Computed values

Calculations on CH₃* on NbSi₂(101̄2) (Si-terminated) with 16.9 Nb per nm² pre-adsorbed (slab cell with a surface area of 1.53 nm²) with rev-vdW-DF2 (remark: this method missed its lab check on clean surfaces; the surface itself rearranges; the layer rearranges into a lower form than its reference; an adsorbed state may be short-lived; the layer is metastable) yield an adsorption energy (negative values indicate binding) of -2.75 eV and a change in adsorption energy relative to the clean surface (positive = weaker binding) of -0.19 eV.